DFT (r2SCAN) run on tetragonal potassium tetrachloropalladate(II) (space group P4/mmm), +2.4% biaxial strain in the (100) plane (remark: doubtful) finished: hole mass (harmonic mean over directions) = 2.940 m_e
DFT-LDA run on tetragonal SrLi2GeS4 (space group I-42m), +1.6% biaxial strain in the (001) plane finished: hole mass (harmonic mean over directions) = 0.700 m_e, energy relative to the unstrained cell = 2.836 meV/atom, mean in-plane stress, positive in tension = 1.496 GPa
mBJ run on monoclinic lanthanum yttrium oxide (space group P21/m) (remark: doubtful) finished: hole mass (harmonic mean over directions) = 5.259 m_e
GFN1-xTB (tight binding) run on monoclinic zirconium disulfide (space group P21/c), -0.75% uniaxial strain along [001] finished: hole mass (harmonic mean over directions) = 0.782 m_e, energy relative to the unstrained cell = 0.152 meV/atom, uniaxial stress, positive in tension = -0.333 GPa